| formula | symmetry | system | method | remark | result |
|---|---|---|---|---|---|
| HfPtSe3Te | Cm | - | r²SCAN+D3(BJ) | - | density of states within about 0.4 eV of the Fermi level 0.172 states/eV per atom |
| Ti4TaN4 | I4/m | (100) surface, 6.6 Å film | r²SCAN+D3(BJ)-ATM+SOC | doubtful: it includes the strain energy of another functional's geometry | surface energy 2.74 J/m2 |
| CsScS2 | P6_3/mmc | - | hybrid DFT (HSE06) | - | calculated band gap 2.69 eV |
| Ti4InGeN2 | P-6m2 | (11-20) facet, 4.5 Å thick film | hybrid DFT (HSE06) | - | density of states within about 0.2 eV of the Fermi level 0.436 states/eV per atom |
| Ba8Te4PS15 | Cm | - | r²SCAN+rVV10 | - | largest spin moment on one atom 0.338 μB |
| Ta2V2C3 | C2/m | (001) facet, 14.9 Å thick film | r²SCAN+SOC | - | density of states within about 0.2 eV of the Fermi level 0.487 states/eV per atom |
| TiTaAl2 | P4/mmm | neutral tantalum vacancy, vs. pure elements, 32 atoms/cell | PET-OMat-S (machine-learned potential) | - | formation energy 1.28 eV |
| BaSr2SnN | P2/m | - | DFT (PBEsol) | - | lattice constant a 5.240 Å; lattice constant b 5.242 Å; lattice constant c 5.282 Å |
| YRhTe | F-43m | - | AM05 | - | calculated band gap 0.39 eV |
| MgCd2Se2Te | Cmc21 | - | HSE06@PBE | - | calculated band gap 1.35 eV |
| Pd2Cu3 | C2/m | neutral oxygen in an interstitial position, 30-atom host supercell, Cu-rich regime | DFT (PBEsol) | - | formation energy 0.44 eV |
| KPF6 | R-3 | (11-20) facet, 14.6 Å thick film | vdW-DF-cx | - | ionization energy 8.94 eV |
| Cd2HgZnS4 | P1 | neutral sulfur vacancy (next to 3 Cd and 1 Zn), 32-atom host supercell | DFT (LDA) | - | calculated widest gap near the Fermi level 1.131 eV; calculated gap between filled and empty levels 1.131 eV |
| Ga6NP3As2 | Pm | - | PET-MAD-S 1.6 (machine-learned potential) | - | volume 19.3 Å³/atom |
| Zr3Ag | Pm-3n | - | DFT (PBEsol) | - | density of states within about 0.4 eV of the Fermi level 1.128 states/eV per atom |
| Fe12CoNiPt2 | I4/mmm | - | DFT (LDA) | - | net magnetic moment 2.22 μB/atom |
| Y4RuNi3 | P4/mmm | - | DFT (PBEsol) | without LO-TO splitting | highest zone-center phonon frequency 213 cm-1 |
| La8Ge5Te | I-4 | - | DFT (r2SCAN) | - | lattice constant a 9.446 Å; lattice constant c 9.381 Å |
| TlCO2H | Pnna | (001) surface, 8.7 Å film | DFT (r2SCAN) | - | ionization energy 6.44 eV |
| HoSI | Pmmn | free-standing 2D crystal, layer number N = 1 | rVV10+SOC | - | calculated band gap 0.00 eV |
| LuAuSi | P-6m2 | Ga substituting for Si, 1 in 8 | PET-OMAD-S (machine-learned potential) | - | substitution energy -0.05 eV |
| TiGeO4 | P21212 | neutral Ti-on-Ge antisite, 24-atom cell | DD-RSH-CAM | - | calculated widest gap near the Fermi level 5.023 eV; calculated gap between filled and empty levels 5.023 eV |
| Y3PBi2 | P-3m1 | - | DFT (r2SCAN) | - | density of states within about 0.2 eV of the Fermi level 0.191 states/eV per atom |
| Sc2ZnO4 | Fd-3m | Ga substituting for Zn, 1 in 4 | DFT (r2SCAN) | - | substitution energy 1.17 eV |